{"formula": "strontium-doped ZrO₂ in the polar Pca2_1 phase, Sr on 6.25% of cation sites with compensating V_O on 3.12% of O sites", "case": "(001) film, equibiaxial strain +2%, one SQS realization, cell contents Zr₃₀Sr₂O₆₂", "xc": "GGA-PBEsol", "remark": "not checked against measurements", "mean static permittivity (at fixed strain)": 29.8, "static permittivity normal to the film (at fixed strain)": 31.8, "mean optical permittivity": 5.35, "static permittivity along the long axis a (at fixed strain)": 25.4, "static permittivity along b (at fixed strain)": 32.1, "static permittivity along the polar axis c (at fixed strain)": 31.8}
{"formula": "gas-phase reaction CH2CHCHCHCCH → CH2CCHCHCCH + H", "xc": "r²SCAN+rVV10//PBE0-D3(BJ)", "reaction enthalpy at 298 K [kJ/mol]": 371.2}
{"formula": "gaseous SnBr⁻", "case": "triplet, anion of: tin monobromide", "xc": "B2GP-PLYP-D3(BJ)//ωB97X-D3(BJ)", "remark": "the singlet is spin-contaminated, so the true gap is probably about twice this", "electronic energy of the singlet relative to the triplet [eV]": 0.24}
{"formula": "incoming O atom adsorbed on Ru(101̄5) with 8.9 CO per nm² already on the surface", "case": "surface cell area 1.35 nm²", "xc": "optB88-vdW//rev-vdW-DF2", "remark": "the same calculation in rev-vdW-DF2 missed its lab check on clean surfaces; the layer rearranges into a higher form than its reference, and a lower one may exist; the search may have missed a lower arrangement of the layer", "formation energy (against H2O(g) and H2(g)) [eV]": 0.06, "change in adsorption energy from the clean surface (positive if weaker) [eV]": 0.89}
{"formula": "freestanding HfO₂ membrane with (011) faces and 8 cation layers, derived from the polar oIII polymorph (Pca2_1)", "case": "peroxide-type oxygen adsorption on both sides, 1 O per side per 37 Å² cell, polar c-axis", "xc": "LDA on r²SCAN+rVV10 geometries", "remark": "not checked against measurements; it may have no barrier to the lower form; only metastable", "vacuum level at the polarization's positive face minus that at its negative face [eV]": -1.07}
{"formula": "rearranged amorphous Si₃N₄ with NH₂ and NH groups", "case": "one impact of a neutral 25 eV Ar atom, incident along the normal, aimed at a point 0.1 Å from the middle of the widest gap between the top atoms, on a line that passes 1.87 Å from H 2.1 Å below the top and 0.54 Å from N 3.1 Å below the top, slab at 0 K", "xc": "r²SCAN molecular dynamics", "remark": "not checked against measurements; the total energy wasn't well conserved; one trajectory, not a mean; a learned potential made the glass", "kinetic energy of the reflected Ar [eV]": 3.64, "share of its energy that the reflected Ar keeps [%]": 14.6}
{"formula": "amorphous Ga2O3", "case": "Ga atom (bonded to 5 O; 2.18 Å from the defect) at an O vacancy holding two H (charge +2; as one H on metal and a hydroxyl; the missing O was bonded to 3 Ga; nearest metals Ga at 1.8 Å, Ga at 1.9 Å, Ga at 2.2 Å, Ga at 2.8 Å and Ga at 2.9 Å)", "xc": "LAK on r²SCAN geometries", "remark": "such values missed their lab check; a learned potential made the glass; the sign means little, as η is near 1", "quadrupole coupling C_Q of ⁷¹Ga [MHz]": -10.4}
{"formula": "zincblende BP", "case": "Oᵢ center", "xc": "r²SCAN", "Bader charge of the O atom (defect charge 0) [e]": -1.64}
{"formula": "the gas-phase ion-pair formation e⁻ + InH2Br → InH2⁺ + Br⁻ + e⁻", "xc": "CCSD(T)//ωB97X-D3(BJ)", "remark": "not checked against measurements", "thermochemical threshold energy at 0 K [eV]": 7.08}
{"formula": "gas-phase dissociative ionization e⁻ + GeMeF → GeF + CH3⁺ + 2 e⁻", "xc": "PBE0-D3(BJ)//ωB97X-D3(BJ)", "remark": "not checked against measurements", "thermochemical threshold energy at 0 K [eV]": 12.72}
{"formula": "(2×1) Si(100) with Cl on every dimer atom, one each", "case": "etch step Cl(g) → Cl (on its neighbour Si), with the surface's Ge-Si (the named bond) parted (the first reaction of Cl• near the Ge-Si dimer bond of (*Si)2(*SiCl)GeCl; Ge in place of the reacting Si atom), 1.18 nm² surface cell", "xc": "r²SCAN+rVV10", "remark": "the path was followed in a higher electronic state; without the halogen atom's spin-orbit coupling", "zero-point correction to the reaction energy (from the separated reactants to the product) [eV]": 0.03}
{"formula": "TiN (100), bare", "case": "reaction Ru(EtCp)(dmpd) → Ru(dmpd)* + EtCp* (Ru(EtCp)(dmpd) = (2,4-dimethylpentadienyl)(ethylcyclopentadienyl)ruthenium) at a full inhibitor layer of pyridine (bound by pyridine → C5H4N* + ½ H2; 4.5 per nm²), less one molecule per cell,, surface cell area 1.78 nm², p = 10 Pa", "xc": "transition-state theory on optB88-vdW//r²SCAN+rVV10", "remark": "not checked against measurements; from a constrained structure, not a true saddle; its electronic state is in doubt; with estimated vibrations", "Arrhenius activation energy of the reaction from the adsorbed state (250 °C) [eV]": 6.16, "log10 of the rate constant of the reaction from the adsorbed state in s⁻¹ (250 °C)": -45.4}
{"formula": "O interstitial in amorphous In-Ga-O (In:Ga = 1:5)", "case": "at a site where it rests at charge 0 as a peroxide ion, with O bonded to Ga at 1.88 Å, In at 2.13 Å, and O bonded to Ga at 1.86 Å", "xc": "DD-PBE0", "remark": "a learned potential made the glass; not checked against measurements, and a related check on crystals missed; a single hole may be bound too weakly; one site in one model; includes a lasting rearrangement of the glass", "transition level below conduction band (-1/-2) [eV]": 2.20, "transition level above valence band (-1/-2) [eV]": 2.13}
{"formula": "gas-phase dissociative electron attachment e⁻ + GaMe2(GeH3) → GaMe2 + GeH3⁻", "xc": "CCSD(T)//ωB97X-D3(BJ)", "remark": "not checked against measurements", "thermochemical threshold energy at 0 K [eV]": 1.33}
{"formula": "CH3C(O)2CHC(CH3)O adsorbed on Mo(111)", "xc": "rev-vdW-DF2", "net Bader charge on the adsorbate [e]": -1.95, "work function change on adsorption (one adsorbate per 1.2 nm²) [eV]": -0.39, "highest harmonic wavenumber of the adsorbate [cm-1]": 3033}
{"formula": "pristine rutile TiO₂(110) after adsorption of 0.9 HCl/nm²", "case": "1.15 nm² surface cell", "xc": "rev-vdW-DF2//r²SCAN+rVV10", "remark": "sensitive to the slab's thickness", "shift of the vacuum level from the unmodified surface (against the potential deep in the slab) [eV]": 0.12}